Computed values

At the harmonic transition-state theory on optB88-vdW//rev-vdW-DF2 level, the reaction CH3OH* → CH3* + OH* on N/Ti-terminated TiN(100) (remark: the same calculation in rev-vdW-DF2 missed its lab check on barriers) shows a base-10 logarithm of the forward reaction rate constant in s⁻¹ at 200 °C of 2.8, a base-10 logarithm of the forward reaction rate constant in s⁻¹ at 300 °C of 4.8, a base-10 logarithm of the forward reaction rate constant in s⁻¹ at 400 °C of 6.2, a log10 of the reverse rate coefficient in s⁻¹ per surface site at 300 °C, for unit coverages of the reacting species of -5.2 and a base-10 logarithm of the reactive sticking coefficient at 300 °C of -5.0.

According to harmonic transition-state theory on r2SCAN+rVV10//rev-vdW-DF2, CH$_2$C(a) → CH$_2$(a) + C(a) on PtSi(011) (Si termination, b < a < c) (remark: the same calculation in rev-vdW-DF2 missed its lab check on barriers; the surface itself rearranges) has a base-10 logarithm of the forward reaction rate constant in s⁻¹ at 200 °C of -11.1, a base-10 logarithm of the forward reaction rate constant in s⁻¹ at 300 °C of -6.9 and a base-10 logarithm of the forward reaction rate constant in s⁻¹ at 400 °C of -3.9.

At the harmonic transition-state theory on rev-vdW-DF2 level, the reaction Ru(MeCp)* → Ru* + (MeCp)* on Ru(0001) (remark: this method missed its lab check on barriers; DFT didn't follow the whole path) shows a base-10 logarithm of the forward reaction rate constant in s⁻¹ at 200 °C of 4.8, a base-10 logarithm of the forward reaction rate constant in s⁻¹ at 300 °C of 6.0, a base-10 logarithm of the forward reaction rate constant in s⁻¹ at 400 °C of 6.8 and a log10 of the reverse rate coefficient in s⁻¹ per surface site at 300 °C, for unit coverages of the reacting species of 6.4.

According to harmonic transition-state theory on r2SCAN+rVV10//rev-vdW-DF2, the reaction Al(N(CH3)2)2(Cp)* → Al(N(CH3)2)(Cp)* + N(CH3)2* on Al/Ni-terminated NiAl(110) (remark: the same calculation in rev-vdW-DF2 missed its lab check on barriers) has a base-10 logarithm of the forward reaction rate constant in s⁻¹ at 200 °C of 6.0, a base-10 logarithm of the forward reaction rate constant in s⁻¹ at 300 °C of 7.4, a base-10 logarithm of the forward reaction rate constant in s⁻¹ at 400 °C of 8.3, a log10 of the reverse rate coefficient in s⁻¹ per surface site at 300 °C, for unit coverages of the reacting species of 7.2 and a base-10 logarithm of the reactive sticking coefficient at 300 °C of 0.0.

At the harmonic transition-state theory on rev-vdW-DF2 level, the surface reaction AlH$_3$F_ads → AlH$_2$F_ads + H_ads on single-crystal W(110) (remark: this method missed its lab check on barriers) shows a base-10 logarithm of the forward reaction rate constant in s⁻¹ at 200 °C of 12.7, a base-10 logarithm of the forward reaction rate constant in s⁻¹ at 300 °C of 12.8, a base-10 logarithm of the forward reaction rate constant in s⁻¹ at 400 °C of 12.8 and a log10 of the reverse rate coefficient in s⁻¹ per surface site at 300 °C, for unit coverages of the reacting species of 10.6.

At the harmonic transition-state theory on rev-vdW-DF2 level, the reaction Ru(Me-amd)2(CO)2* → Ru(Me-amd)2(CO)* + CO* on Al-terminated RuAl(100) (Me-amd: N,N'-dimethylacetamidinate) (remark: this method missed its lab check on barriers; DFT didn't follow the whole path) shows a base-10 logarithm of the forward reaction rate constant in s⁻¹ at 200 °C of 3.4, a base-10 logarithm of the forward reaction rate constant in s⁻¹ at 300 °C of 5.1, a base-10 logarithm of the forward reaction rate constant in s⁻¹ at 400 °C of 6.4, a log10 of the reverse rate coefficient in s⁻¹ per surface site at 300 °C, for unit coverages of the reacting species of -12.3 and a base-10 logarithm of the reactive sticking coefficient at 300 °C of 0.0.

According to harmonic transition-state theory on optB88-vdW//rev-vdW-DF2, loss of one H atom from adsorbed CH$_3$NCH$_2$ to the surface, forming CH$_2$NCH$_2$* and H*, on Si-terminated MoSi$_2$(112) in the tetragonal phase (remark: the same calculation in rev-vdW-DF2 missed its lab check on barriers) has a base-10 logarithm of the forward reaction rate constant in s⁻¹ at 200 °C of 6.3, a base-10 logarithm of the forward reaction rate constant in s⁻¹ at 300 °C of 7.4, a base-10 logarithm of the forward reaction rate constant in s⁻¹ at 400 °C of 8.2, a log10 of the reverse rate coefficient in s⁻¹ per surface site at 300 °C, for unit coverages of the reacting species of 3.2 and a base-10 logarithm of the reactive sticking coefficient at 300 °C of 0.0.

At the harmonic transition-state theory on r2SCAN+rVV10//rev-vdW-DF2 level, dissociation of adsorbed CH$_3$I into adsorbed CH$_3$ and an adsorbed I atom on Si-terminated MnP-type RhSi(011) (axes b < a < c) (remark: the same calculation in rev-vdW-DF2 missed its lab check on barriers) shows a base-10 logarithm of the forward reaction rate constant in s⁻¹ at 200 °C of 6.3, a base-10 logarithm of the forward reaction rate constant in s⁻¹ at 300 °C of 7.3, a base-10 logarithm of the forward reaction rate constant in s⁻¹ at 400 °C of 8.0, a log10 of the reverse rate coefficient in s⁻¹ per surface site at 300 °C, for unit coverages of the reacting species of -7.5 and a base-10 logarithm of the reactive sticking coefficient at 300 °C of -1.6.

At the harmonic transition-state theory on RPBE//rev-vdW-DF2 level, the reaction CH2CCCHCHCH* → CH2CCCHCHC* + H* on Rh(211) shows a base-10 logarithm of the forward reaction rate constant in s⁻¹ at 200 °C of 8.6, a base-10 logarithm of the forward reaction rate constant in s⁻¹ at 300 °C of 9.5, a base-10 logarithm of the forward reaction rate constant in s⁻¹ at 400 °C of 10.1 and a log10 of the reverse rate coefficient in s⁻¹ per surface site at 300 °C, for unit coverages of the reacting species of 6.0.

According to harmonic transition-state theory on RPBE//rev-vdW-DF2, breakdown of CH$_3$CH(CH$_3$)NCHCHNC(CH$_2$)CH$_3$ already adsorbed on Ni/Si-terminated NiSi(111) into CH$_3$CH(CH$_3$)NCHCHN* and CH$_3$CCH$_2$* has a base-10 logarithm of the forward reaction rate constant in s⁻¹ at 200 °C of 0.4, a base-10 logarithm of the forward reaction rate constant in s⁻¹ at 300 °C of 2.8, a base-10 logarithm of the forward reaction rate constant in s⁻¹ at 400 °C of 4.5, a log10 of the reverse rate coefficient in s⁻¹ per surface site at 300 °C, for unit coverages of the reacting species of -2.1 and a base-10 logarithm of the reactive sticking coefficient at 300 °C of -0.5.

At the harmonic transition-state theory on optB88-vdW//rev-vdW-DF2 level, TaHBr$_4$* → TaBr$_4$* + H* on the Al-terminated Al$_3$Ta(110) surface (remark: the same calculation in rev-vdW-DF2 missed its lab check on barriers) shows a base-10 logarithm of the forward reaction rate constant in s⁻¹ at 200 °C of 7.5, a base-10 logarithm of the forward reaction rate constant in s⁻¹ at 300 °C of 8.5, a base-10 logarithm of the forward reaction rate constant in s⁻¹ at 400 °C of 9.1 and a log10 of the reverse rate coefficient in s⁻¹ per surface site at 300 °C, for unit coverages of the reacting species of 8.4.

At the harmonic transition-state theory on r2SCAN+rVV10//rev-vdW-DF2 level, Ta(CH$_3$O)$_4$* dissociation to Ta(CH$_3$O)$_3$* + CH$_3$O* on TaSi$_2$(10$\bar{1}$2)-Si (remark: the same calculation in rev-vdW-DF2 missed its lab check on barriers) shows a base-10 logarithm of the forward reaction rate constant in s⁻¹ at 200 °C of 3.7, a base-10 logarithm of the forward reaction rate constant in s⁻¹ at 300 °C of 5.0 and a base-10 logarithm of the forward reaction rate constant in s⁻¹ at 400 °C of 5.9.